First-principles data

Calculations on Y6ZnIn5 [Cmmm, orthorhombic] with r²SCAN yield a resistivity times mean free path along worst axis of 31.7 ×10⁻¹⁶ Ω m².